Compound	Symmetry	Case	Theory	Remark	Result
Ga1 Ru1	Pm-3m, No. 221	antiphase boundary on (110), with a shift of 1/2[1-11], after sliding sideways from the ideal structure	DFT-r2SCAN	rough	expansion normal to the fault 0.15 Å
slip-type basal fault I2 on (0001) in a random hcp Ru0.667Mo0.333 alloy	-	without segregation	DFT-r2SCAN	rough	expansion normal to the fault 0.04 Å
ZnTe (zinc telluride)	F-43m, No. 216	coherent twin boundary on (111), a rotation twin, under 3% tensile strain along the plane's normal, counting the work against that constant stress	DFT-r2SCAN	-	expansion normal to the fault 0.012 Å; step in an electron's potential energy across the fault (going towards the cation face) -0.007 eV
ZnO (zinc oxide)	P63mc, No. 186	I2 stacking fault on (0001), in a short supercell	DFT-r2SCAN	-	expansion normal to the fault 0.025 Å
GaAs (gallium arsenide)	F-43m, No. 216	intrinsic stacking fault on (111), under 3% compressive strain along the plane's normal, counting the work against that constant stress	DFT-r2SCAN	-	expansion normal to the fault 0.048 Å; step in an electron's potential energy across the fault (going towards the cation face) -0.001 eV
Ga1 Ni3	Pm-3m, No. 221	superlattice intrinsic stacking fault on (111), with a shift of 1/3[-1-12]	DFT-r2SCAN	rough	expansion normal to the fault -0.04 Å
GaN (gallium nitride)	P63mc, No. 186	I2 stacking fault on (0001), in a short supercell	DFT-r2SCAN	-	expansion normal to the fault 0.011 Å
C (carbon)	Fd-3m, No. 227	intrinsic stacking fault on (111), with 2×10²⁰ free holes per cm³	DFT-r2SCAN	-	expansion normal to the fault 0.057 Å
SiC (silicon carbide)	F-43m, No. 216	shifted antiphase boundary on (110), after sliding sideways from the ideal structure	DFT-r2SCAN	-	expansion normal to the fault 0.189 Å
Ag (silver)	Fm-3m, No. 225	intrinsic stacking fault on (111)	DFT-r2SCAN	rough	expansion normal to the fault 0.02 Å
Al	Fm-3m	intrinsic stacking fault on (111), under 2% compressive biaxial strain in the plane	DFT-r2SCAN	rough	expansion normal to the fault 0.05 Å
Au (gold)	Fm-3m, No. 225	extrinsic stacking fault on (111)	DFT-r2SCAN	rough	expansion normal to the fault 0.04 Å
RhAl (rhodium aluminide)	Pm-3m, No. 221	antiphase boundary on (110), with a shift of 1/2[1-11], after sliding sideways from the ideal structure, under 2% compressive biaxial strain in the plane	DFT-r2SCAN	rough	expansion normal to the fault 0.19 Å
NiAl (nickel monoaluminide)	Pm-3m, No. 221	antiphase boundary on (110), with a shift of 1/2[1-11], after sliding sideways from the ideal structure, under 2% compressive biaxial strain in the plane	DFT-r2SCAN	rough	expansion normal to the fault 0.09 Å
ZnSe (zinc selenide)	F-43m, No. 216	antiphase boundary on (110), after sliding sideways from the ideal structure, under 3% tensile strain along the plane's normal, counting the work against that constant stress	DFT-r2SCAN	-	expansion normal to the fault 0.186 Å
the I2 stacking fault on (0001) in a random wurtzite Ga0.75Al0.25N alloy	-	without segregation	DFT-r2SCAN	-	expansion normal to the fault 0.017 Å